First-principles data

According to LAK on r²SCAN geometries, an O atom (bonded to 3 Ga at 1.89 to 1.98 Å) in amorphous oxide of In and Ga in the atomic ratio 1:1 (no defects, quench #7) (remark: such values missed their lab check; a learned potential made the glass) has a ¹⁷O quadrupolar coupling constant C_Q of 5.62 MHz.

According to r2SCAN, an O atom (bonded to 1 In and 2 Ga; 3.29 Å from the defect) at interstitial H (charge +1; as a hydroxyl; nearest metals Ga at 2.3 Å, Ga at 2.6 Å, In at 2.6 Å, In at 3.0 Å and Ga at 3.0 Å) in amorphous multicomponent oxide with In, Ga and Zn cations in a mole ratio of 2:3:1 (remark: such values missed their lab check; a learned potential made the glass) has a ¹⁷O quadrupolar coupling constant C_Q of 5.48 MHz and a quadrupolar asymmetry parameter ηQ of 0.28.

According to r2SCAN, an O atom (bonded to 2 Ga and 1 Zn; 1.84 Å from the defect) at an O vacancy (charge +2; the missing O was bonded to 3 Ga; nearest metals Ga at 1.8 Å, Ga at 1.8 Å, Ga at 2.3 Å, Zn at 3.3 Å and Zn at 3.4 Å) in amorphous oxide of Ga and Zn in the atomic ratio 1:1 (remark: such values missed their lab check; a learned potential made the glass; includes a lasting rearrangement of the glass) has a ¹⁷O quadrupolar coupling constant C_Q of 5.86 MHz and a quadrupolar asymmetry parameter ηQ of 0.71.

At the r2SCAN level, an O atom (bonded to 3 Ga; 2.50 Å from the defect) at an O vacancy (charge +2; the missing O was bonded to 3 Ga; nearest metals Ga at 1.8 Å, Ga at 2.0 Å, Ga at 2.4 Å, Ga at 3.2 Å and Ga at 3.2 Å) in amorphous oxide of Ga and Zn in the atomic ratio 5:1 (remark: such values missed their lab check; a learned potential made the glass) shows a ¹⁷O quadrupolar coupling constant C_Q of 6.53 MHz and a quadrupolar asymmetry parameter ηQ of 0.40.

At the LAK on r²SCAN geometries level, an O atom (bonded to 1 In and 2 Ga at 1.86 to 2.13 Å) in amorphous multicomponent oxide with In, Ga and Zn cations in a mole ratio of 1:4:1 (no defects, quench #8) (remark: such values missed their lab check; a learned potential made the glass) shows a ¹⁷O quadrupolar coupling constant C_Q of 5.47 MHz.

According to LAK on r²SCAN geometries, an O atom (bonded to 1 In and 2 Ga; 2.85 Å from the defect) at interstitial H (charge -1; as H on metal; nearest metals Ga at 1.5 Å, Ga at 2.8 Å, Ga at 3.0 Å, Ga at 3.3 Å and In at 3.4 Å) in amorphous oxide of In and Ga in the atomic ratio 1:2 (remark: such values missed their lab check; a learned potential made the glass; usually not the lowest form at this charge) has a ¹⁷O quadrupolar coupling constant C_Q of 4.58 MHz.

At the LAK on r²SCAN geometries level, an O atom (neighbours Ga at 1.87 Å (which has 4 O), Ga at 1.90 Å (4 O), Ga at 2.03 Å (4 O); 2.38 Å from the defect) at an O vacancy (charge 0; the missing O was bonded to 1 In and 2 Ga; nearest metals Ga at 1.4 Å, In at 1.7 Å, Ga at 2.6 Å, Ga at 3.5 Å and Ga at 3.5 Å) in amorphous In-Ga oxide (In:Ga = 1:5) (remark: such values missed their lab check; a learned potential made the glass; includes a lasting rearrangement of the glass) shows a ¹⁷O quadrupolar coupling constant C_Q of 4.93 MHz and a quadrupolar asymmetry parameter ηQ of 0.54.

At the LAK on r²SCAN geometries level, an O atom (bonded to 2 In and 1 Ga; 2.79 Å from the defect) at an O vacancy holding one H (charge +1; as H on metal; the missing O was bonded to 1 In and 2 Ga; nearest metals Ga at 1.7 Å, Ga at 2.1 Å, In at 2.5 Å, Ga at 3.0 Å and Zn at 3.6 Å) in amorphous In-Ga-Zn oxide (In:Ga:Zn = 3:2:1) (remark: such values missed their lab check; a learned potential made the glass) shows a ¹⁷O quadrupolar coupling constant C_Q of 5.25 MHz.

At the r2SCAN level, an O atom (bonded to 1 In and 2 Ga; to 2 In and 2 Ga without the defect; 3.88 Å from the defect) at an O vacancy (charge 0; the missing O was bonded to 1 In and 2 Ga; nearest metals In at 1.5 Å, Ga at 1.9 Å, In at 3.2 Å, Ga at 3.2 Å and Ga at 3.4 Å) in amorphous In-Ga oxide (In:Ga = 2:1) (remark: such values missed their lab check; a learned potential made the glass; includes a lasting rearrangement of the glass) shows a ¹⁷O quadrupolar coupling constant C_Q of 4.55 MHz and a quadrupolar asymmetry parameter ηQ of 0.39.

According to r²SCAN with semicore states, an O atom (bonded to 2 Ga and 1 Zn at 1.81 to 1.94 Å) in amorphous oxide of Ga and Zn in the atomic ratio 2:1 (no defects, quench #5) (remark: such values missed their lab check; a learned potential made the glass) has a ¹⁷O quadrupolar coupling constant C_Q of 5.02 MHz.

At the LAK on r²SCAN geometries level, an O atom (bonded to 3 In and 1 Zn; to 3 In without the defect; 2.37 Å from the defect) at an O vacancy holding one H (charge +1; as H on metal; the missing O was bonded to 2 In and 1 Zn; nearest metals Zn at 1.8 Å, In at 2.1 Å, In at 2.6 Å, In at 3.7 Å and Zn at 3.8 Å) in amorphous oxide of In and Zn in the atomic ratio 2:1 (remark: such values missed their lab check; a learned potential made the glass; includes a lasting rearrangement of the glass; the sign means little, as η is near 1) shows a ¹⁷O quadrupolar coupling constant C_Q of -3.78 MHz.

According to r2SCAN, an O atom (bonded to 2 In and 1 Ga; 3.55 Å from the defect) at an O vacancy holding two H (charge 0; as two H on metals; the missing O was bonded to 2 Ga and 1 Zn; nearest metals Zn at 1.7 Å, Ga at 1.9 Å, Ga at 2.1 Å, Ga at 3.1 Å and Zn at 3.3 Å) in amorphous In-Ga-Zn oxide (In:Ga:Zn = 1:2:1) (remark: such values missed their lab check; a learned potential made the glass) has a ¹⁷O quadrupolar coupling constant C_Q of 4.62 MHz and a quadrupolar asymmetry parameter ηQ of 0.58.

At the r2SCAN level, an O atom (bonded to 2 In, 1 Ga and 1 Zn; 3.02 Å from the defect) at interstitial H (charge -1; as a hydroxyl; nearest metals Zn at 2.5 Å, Zn at 2.5 Å, In at 2.7 Å, Ga at 2.7 Å and Zn at 3.2 Å) in amorphous multicomponent oxide with In, Ga and Zn cations in a mole ratio of 2:1:3 (remark: such values missed their lab check; a learned potential made the glass; it may ionize in a larger cell; metals trap two of the electrons, and in HSE06 such forms are almost never as stable as charge +1) shows a ¹⁷O quadrupolar coupling constant C_Q of 2.95 MHz and a quadrupolar asymmetry parameter ηQ of 0.55.

At the r2SCAN level, an O atom (bonded to 1 In and 3 Zn; 3.96 Å from the defect) at interstitial H (charge -1; as a hydroxyl; nearest metals Zn at 2.3 Å, Zn at 2.4 Å, In at 2.8 Å, Zn at 3.0 Å and In at 3.0 Å) in amorphous oxide of In and Zn in the atomic ratio 1:2 (remark: such values missed their lab check; a learned potential made the glass; it may ionize in a larger cell; metals trap two of the electrons, and in HSE06 such forms are almost never as stable as charge +1) shows a ¹⁷O quadrupolar coupling constant C_Q of -1.33 MHz and a quadrupolar asymmetry parameter ηQ of 0.47.

According to LAK on r²SCAN geometries, an O atom (bonded to 3 In and 1 Zn at 1.95 to 2.29 Å) in amorphous multicomponent oxide with In, Ga and Zn cations in a mole ratio of 10:1:1 (no defects, quench #6) (remark: such values missed their lab check; a learned potential made the glass) has a ¹⁷O quadrupolar coupling constant C_Q of -1.25 MHz.

At the LAK on r²SCAN geometries level, an O atom (bonded to 1 In and 3 Zn; 3.03 Å from the defect) at an O vacancy holding two H (charge +2; as one H on metal and a hydroxyl; the missing O was bonded to 4 Zn; nearest metals Zn at 1.9 Å, Zn at 1.9 Å, Zn at 2.0 Å, Zn at 2.0 Å and Ga at 3.6 Å) in amorphous In-Ga-Zn oxide (In:Ga:Zn = 5:1:6) (remark: such values missed their lab check; a learned potential made the glass) shows a ¹⁷O quadrupolar coupling constant C_Q of 1.81 MHz.

At the LAK on r²SCAN geometries level, an O atom (bonded to 1 Ga and 2 Zn; 1.92 Å from the defect) at an O vacancy (charge +2; the missing O was bonded to 3 Zn; nearest metals Zn at 1.8 Å, Zn at 1.9 Å, Ga at 3.0 Å, Ga at 3.1 Å and Ga at 3.2 Å) in amorphous Ga-Zn oxide (Ga:Zn = 1:2) (remark: such values missed their lab check; a learned potential made the glass; includes a lasting rearrangement of the glass) shows a ¹⁷O quadrupolar coupling constant C_Q of -4.34 MHz.

According to r²SCAN with semicore states, an O atom (bonded to 3 Ga at 1.87 to 1.88 Å) in non-crystalline Ga₂O₃ (no defects, quench #8) (remark: such values missed their lab check; a learned potential made the glass) has a ¹⁷O quadrupolar coupling constant C_Q of 5.39 MHz.